r2SCAN+rVV10 gives the etch step (*N)2(*NH)Si(NH2) + H2O(g) → (*N)2(*NH)Si(OH) + NH3(g) (H2O replacing NH2) on β-Si3N4(0001) with 6.0 NH2 and 6.0 NH per nm² (1.50 nm² cell) (remark: this method missed its lab check on barriers) an activation energy from the adsorbed state of 1.57 eV, a TS energy relative to separated reactants of 1.12 eV and a reverse barrier from the adsorbed products of 2.13 eV.
LAK on r2SCAN geometries predicts that an O atom (bonded to 2 In and 2 Zn at 1.94 to 2.17 Å) in amorphous In-Ga-Zn oxide (In:Ga:Zn = 3:1:2) (defect-free, quenched sample 2) (remark: such values missed their lab check; a learned potential made the glass) has a ¹⁷O QCC (C_Q) of 3.68 MHz.
r2SCAN+rVV10//rev-vdW-DF2 gives CH<sub>2</sub>NC adsorption on Si-terminated MnP-type RhSi(011), axes ordered b < a < c (remark: the same calculation in rev-vdW-DF2 missed its lab check) a formation energy referenced to gas-phase CH<sub>4</sub>, NH<sub>3</sub> and H<sub>2</sub> of 3.65 eV.
LAK on r2SCAN geometries gives an H atom (neighbours In at 1.79 Å (which has 4 O), In at 2.02 Å (5 O); nearest O at 2.39 and 2.69 Å) at an O vacancy holding two H (charge 0; as two H on metals; the missing O was bonded to 4 In; nearest metals In at 1.9 Å, In at 2.4 Å, In at 2.6 Å, In at 3.5 Å and In at 3.6 Å) in amorphous In-Ga-Zn-O (In:Ga:Zn = 2:1:1) (remark: such values missed their lab check, which had only other elements; a learned potential made the glass; includes a lasting rearrangement of the glass) an electric quadrupole coupling constant C_Q of the ²H nucleus of 0.048 MHz and an EFG asymmetry parameter η of 0.62.
HSE predicts that polar orthorhombic (Pca21) HfO2 with Zr on 75% of the cation sites, with the dopants filling adjacent cation planes in turn, normal to the polar phase's b axis (stress-free, Zr24Hf8O64 cell) has a mean static relative permittivity at constant strain of 23.7, a low-frequency dielectric constant along [100], the long axis, at constant strain of 20.3, a clamped static relative permittivity along b of 25.6 and a static dielectric constant along the polar c axis at fixed strain of 25.1.
rev-vdW-DF2 predicts that an ordered monolayer of the sulfonic acid C4H10O3S (R-SO3H → RSO3* + H*, R = butyl, H* on a surface anion) on clean (-111) surface of monoclinic HfO<sub>2</sub> (4.58 molecules per nm², 2 per cell) (remark: this kind of calculation missed its lab check; such changes were mostly too negative) has a Φ<sub>coated</sub> − Φ<sub>uncoated</sub> (step in E<sub>vac</sub> at zero band bending) of -1.13 eV.
ωB97M-V//ωB97X-D3(BJ) predicts that elimination of neutral H₂O from gaseous AlCl₃(OH₂)⁻ (a loosely bound anionic complex) to form AlCl₃⁻ (remark: not checked against measurements) has a dissociation energy (T = 0 K) of 0.71 eV.
r2SCAN+rVV10 gives B2 RuAl in Pm-3m, cubic a change in equilibrium volume relative to rev-vdW-DF2 of -1.6 %.
LC-ωPBE-D3(BJ)/SMD//B3LYP-D4 gives the aqueous cleavage of the Si-Ge bond of Si(GeH3)(OH)2-GeH3 (a cluster model of SiGe) by HF2⁻ (3 further explicit waters, etchant at 1 mol/L, associative path) (remark: this method missed its lab check; the change with temperature is unreliable; ωB97M-V's barriers for Ge and SiGe are far above those from measured etch rates) a log10 of the Eyring rate constant per bond (s⁻¹) at 80 °C and 1 M etchant of 2.1.
GGA-PBEsol gives the band of the symmetric Si-Cl stretch of Cl bonded to Si (mixed with the symmetric Ge-Si stretch of Si bonded to two Cl and two Ge; one mode per cell) at the reacting site after the step SiCl2(g) → SiCl2* (at the two atoms of one dimer (bare Ge and bare Ge)) on otherwise H-covered Si(001)-2×1 (2.4 nm² cell) (remark: not checked against measurements; the product may have lower forms; rough, from few k-points) an integrated IR absorption intensity per cell, summed over both in-plane polarisations of 0.0 km/mol.
HSE predicts that tetragonal (P42/nmc) Hf0.5Zr0.5O2 with Ba on 9.38% of the cation sites and compensating vacancies on 4.69% of the O sites (stress-free, one quasi-random Zr15Hf14Ba3O61 cell) (remark: the same calculation in r2SCAN+rVV10 missed its lab check; the tetragonal cell is distorted, and is tetragonal only on average) has a mean static relative permittivity at constant strain of 29.5, a smallest principal static relative permittivity, strain-clamped of 25.4, an intermediate principal low-frequency dielectric constant at constant strain, ionic plus electronic of 30.2 and an ε<sub>max</sub>^S (static, largest principal value) of 32.7.
binary-encounter-Bethe (BEB) theory on Hartree-Fock orbitals with an ωB97M-V threshold gives gaseous AlCl2(AsH3) (name: (arsine)dichloroaluminium) (remark: not checked against measurements) a Maxwellian EII rate coefficient at kT_e = 2 eV of 7.6e-16 m³/s, a Maxwellian EII rate coefficient at kT_e = 3 eV of 4.6e-15 m³/s, a Maxwellian EII rate coefficient at kT_e = 5 eV of 2.5e-14 m³/s and a Maxwellian EII rate coefficient at kT_e = 10 eV of 1.1e-13 m³/s.
scalar-relativistic PBE0 predicts that an isolated pair of neutral Na and Cu atoms (lowest electronic state found, classical scattering by the repulsive part of the potential, by centre-of-mass energy) (remark: not checked against measurements) has a momentum-transfer cross section at 100 eV of 2.72 Å², a momentum-transfer cross section at 300 eV of 1.59 Å², a momentum-transfer cross section at 1000 eV of 0.750 Å² and a momentum-transfer cross section at 3000 eV of 0.345 Å².
rev-vdW-DF2 predicts that Si in place of one Rh atom 3.7 Å below the Rh(100) surface has a perpendicular height of silicon measured from the outermost atoms of the clean surface of -3.76 Å, a Si off-centering distance of 0.02 Å, a shortest d(Si–Rh) of 2.67 Å, a Bader charge on Si of 0.63 e and a largest shift in a host atom's position of 0.04 Å.
HSE06-D3(BJ)//r2SCAN+rVV10 gives the reaction Mg* + F* + HBr(g) → MgBr* + HF(g) at a top Mg atom (originally bonded to 5 F) on MgF2(110) (1.58 nm² cell) (remark: not checked against measurements; a state may be metastable) a ligand-uptake reaction energy of 0.78 eV.
rev-vdW-DF2 gives a 3-atom Cu cluster on bare Ge(100), with buckled dimers (p(2×2)) (lowest form found, unreacted with the surface) (remark: the same calculation in r2SCAN+rVV10 missed its lab check; an atom lies within the surface; may include a change of the surface itself) a binding energy per atom relative to isolated adatoms (positive = bound) of 0.41 eV and an energy required to detach a single atom from the cluster onto the bare surface as an isolated adatom of 0.44 eV.
r2SCAN-D4/SMD//B3LYP-D4 gives the aqueous cleavage of the Ge-Si bond of Ge(SiH3)(OH)2-SiH3 (a cluster model of SiGe) by NH3 (3 further explicit waters, etchant at 1 mol/L, an alternative to the lowest path found, associative path) (remark: this method missed its lab check; ωB97M-V's barriers for Ge and SiGe are far above those from measured etch rates) a largest free energy barrier at 25 °C measured from the reactants or any preceding minimum of 138.9 kJ/mol.
r2SCAN+rVV10 predicts that ferroelectric orthorhombic (Pca2_1) HfO<sub>2</sub>(001) sandwiched between short-circuited Si-terminated CoSi<sub>2</sub>(001) electrodes (8 cation planes thick, fluorite-type CoSi2 strained to fit the film, abrupt single-domain model, polarization counted from cubic fluorite, planes counted from the interface that the polarization points away from) (remark: not checked against measurements; the electrode is strained by up to 5.6%) has an avg. cation Bader charge, cation plane no. 1 of 2.58 e, an avg. cation Bader charge, cation plane no. 2 of 2.66 e, an avg. cation Bader charge, cation plane no. 3 of 2.66 e, an avg. cation Bader charge, cation plane no. 4 of 2.66 e, an avg. cation Bader charge, cation plane no. 5 of 2.66 e and an avg. cation Bader charge, cation plane no. 6 of 2.66 e.
transition-state theory on r2SCAN+rVV10 gives the reaction O-H* + MoCl5 → O-MoCl4* + HCl at a full inhibitor layer of 1-octanethiol (bound by OctSH + OH* → C8H17S* + H2O; 4.5 per nm²) on amorphous Al<sub>2</sub>O<sub>3</sub> with 7.2 OH/nm² (1.11 nm² cell, gas at 10 Pa) (remark: not checked against measurements; a higher saddle may lie on the way; from a constrained structure, not a true saddle; one patch of a glass that a learned potential made; the slab has a lower form; with estimated vibrations) a log10 of the attempt frequency for reaction from the adsorbed state in s⁻¹ at 400 °C of 10.3 and a log10 of the first-order rate constant for reaction of the adsorbed species, in s⁻¹, at 400 °C of -8.8.
r²SCAN predicts that an isolated [110] nanowire with a diameter of 1.83 nm, made of cubic RhAl in Pm-3m, cubic (84 atoms per repeat, as Al42Rh42, 300 K, current along the wire) (remark: not checked against measurements; the k-mesh may miscount a channel) has a Sharvin conductance at a Fermi-level offset of -0.2 eV of 9.34 G₀, a Sharvin conductance at a Fermi-level offset of -0.1 eV of 8.91 G₀, a Sharvin conductance at a Fermi-level offset of +0.1 eV of 11.8 G₀ and a Sharvin conductance at a Fermi-level offset of +0.2 eV of 12.0 G₀.
r²SCAN gives an As_2O≡Ga• centre near the interface of Al<sub>2</sub>O<sub>3</sub> on Ga-terminated GaAs(001) (0.8 Å into the GaAs from interface 1, the upper cation-terminated (001) face of GaAs against Al2O3, total charge +1, reaction: Ga-H + H in a bond of the channel → bare Ga + H2) (remark: one path at one site in one model; the bonds that change differ from those named; not checked against measurements) a reverse activation energy of 1.02 eV.
TASK predicts that interstitial H near the interface of amorphous SiO2 on amorphous InGaZnO4 (1.9 Å into the amorphous InGaZnO4 from interface 2, bonded to 1 O at charge +1, bonded to 1 Zn at charge -1) (remark: one site in one model; one charge is only metastable; the glass itself may hold the carrier; the H stays a proton, with its electrons on the stack's own atoms; the same calculation in HSE06 missed its lab check) has an E<sub>t</sub> − E<sub>v</sub> (+1/0), a-InGaZnO<sub>4</sub> of 3.38 eV.
HSE predicts that near-interface Sn_In after H addition in a stack of amorphous Al<sub>2</sub>O<sub>3</sub> on (001)-oriented bixbyite In<sub>2</sub>O<sub>3</sub> (3.7 Å into the bixbyite In2O3 from interface 1) (remark: one site in one model; not checked against measurements) has a binding energy (positive if bound) relative to interstitial H 7.3 Å into the bixbyite In2O3 (Fermi level at the VBM of bixbyite In2O3) of -0.51 eV, a binding energy (positive if bound) relative to interstitial H 7.3 Å into the bixbyite In2O3 (Fermi level at mid-gap of bixbyite In2O3) of -0.51 eV and a binding energy (positive if bound) relative to interstitial H 7.3 Å into the bixbyite In2O3 (Fermi level at the CBM of bixbyite In2O3) of -0.51 eV.
r2SCAN+rVV10 gives one Ir atom on free-standing monolayer 1H-WSe2 with one Se vacancy in the upper face (where it lands from above) (remark: this method missed its lab check) a vertical displacement from the sheet midplane, upward positive of 1.60 Å.
transition-state theory on r2SCAN+rVV10 predicts that the reaction CH3O3S* + H2O → MeSO3H + OH* at a full inhibitor layer of methanesulfonic acid (bound by MeSO3H → CH3SO3* + ½ H2; 5.4 per nm²) on bare (111) face of copper (1.48 nm² cell, gas at 10 Pa) (remark: this method missed its lab check on layers' densities and losses; includes a rearrangement of the surface; other bonds change too; the loss may only thin the layer) has a log10 of the site-normalized net reaction rate in s⁻¹ at 150 °C, with competing channels neglected of -3.8, a log10 of the site-normalized net reaction rate in s⁻¹ at 250 °C, with competing channels neglected of -2.0, a log10 of the site-normalized net reaction rate in s⁻¹ at 350 °C, with competing channels neglected of -1.0 and a log10 of the site-normalized net reaction rate in s⁻¹ at 450 °C, with competing channels neglected of -0.6.
harmonic transition-state theory on r2SCAN+rVV10//rev-vdW-DF2 predicts that CC(CF<sub>3</sub>)O* dissociation into CF<sub>3</sub>CO* and C* on Ru(0001) (remark: the same calculation in rev-vdW-DF2 missed its lab check on barriers) has a log10 of the forward rate coefficient in s⁻¹ at 200 °C of 7.2, a log10 of the forward rate coefficient in s⁻¹ at 300 °C of 8.2, a log10 of the forward rate coefficient in s⁻¹ at 400 °C of 8.9 and a lg(k<sub>rev</sub>/s⁻¹) at 300 °C, site-normalised, unit coverages of 5.9.
r2SCAN-D4//ωB97X-D3(BJ) predicts that the encounter complex of Al(CH<sub>3</sub>)<sub>3</sub> and (CH<sub>3</sub>)<sub>3</sub>CNH<sub>2</sub> in the gas-phase protolysis yielding Al((CH<sub>3</sub>)<sub>3</sub>CNH)(CH<sub>3</sub>)<sub>2</sub> and CH<sub>4</sub> (singlet) (remark: not checked against measurements) has an enthalpy at 298 K with respect to the infinitely separated reactants of -110.9 kJ/mol.
r2SCAN-D4/SMD//B3LYP-D4 predicts that Si–O bond cleavage by aqueous F⁻ in the low-k organosilicate cluster model Si(CH<sub>3</sub>)<sub>3</sub>-OH (3 further explicit waters, etchant at 1 mol/L, associative path) (remark: this method missed its lab check) has a largest free energy barrier at 25 °C measured from the reactants or any preceding minimum of 89.2 kJ/mol and a log10 of the Eyring rate constant per bond (s⁻¹) at 25 °C and 1 M etchant of -2.8.
HISS gives a C dangling bond (backed by three Si) with added H near the interface of SiO2 on the polar faces of 4H-SiC (model 2) (1.0 Å into the 4H-SiC from interface 2, the C face, (000-1), of 4H-SiC against SiO2) (remark: one site in one model; a lower structure may be missing; the same calculation in HSE06 missed its lab check) a binding energy with respect to atomic H (positive = exothermic binding), q = 0 → 0 of 4.40 eV, a H binding energy E<sub>b</sub> (vs. free atom, positive = bound, E<sub>F</sub> at the 4H-SiC VBM) of 4.40 eV, an E<sub>bind</sub>(H) (isolated-atom reference, exothermic positive, E<sub>F</sub> at midgap of 4H-SiC) of 4.40 eV and an energy released on binding a free H atom with the Fermi level at the bottom of the 4H-SiC conduction band of 2.72 eV.
r2SCAN+rVV10 gives one H2 molecule in amorphous AlN (at one cell's bottleneck, in a ring of 3 Al and 3 N atoms, centred 1.74 Å from the nearest atom of the undisturbed glass, closest contact H to N 1.70 Å, at the transition state) (remark: a learned potential made the glass; for the intact gas, which may also react with the glass) a total Bader charge of the molecule of -0.22 e, an intramolecular bond length of 0.762 Å, a max. atomic displ. (host atoms) of 0.19 Å and an E<sub>strain</sub> (glass) of 0.78 eV.
r²SCAN gives a Ga atom (neighbours O at 1.91, 1.92, 1.94, 1.96 and 1.97 Å; nearest metal Ga at 3.15 Å; 4.36 Å from the defect) at an O vacancy (charge +1; the missing O was bonded to 4 Ga; nearest metals Ga at 1.9 Å, Ga at 2.2 Å, Ga at 2.3 Å, Ga at 2.4 Å and Ga at 3.5 Å) in amorphous InGaO_x (In/Ga = 1/5) (remark: not checked against measurements; a learned potential made the glass; it may ionize in a larger cell; this method's Ga and In couplings were 30 to 70% too small in two measured radicals; the isotropic part lacks core polarization; this form is never the stable one in HSE06) an isotropic hyperfine parameter for ⁶⁹Ga of 176 MHz, a smallest-magnitude principal component of the ⁶⁹Ga HFC tensor of 173 MHz, an intermediate-magnitude principal value of the ⁶⁹Ga hyperfine tensor of 173 MHz and a gallium-69 principal hyperfine parameter A of largest magnitude of 181 MHz.
ωB97M-V//ωB97X-D3(BJ) gives ion-pair production in the gas phase (e + Ta(SiH<sub>3</sub>)F<sub>4</sub> → Ta(SiH<sub>3</sub>)F<sub>3</sub>⁺ + F⁻ + e) (remark: not checked against measurements) a thermodynamic threshold (T = 0 K) of 9.88 eV.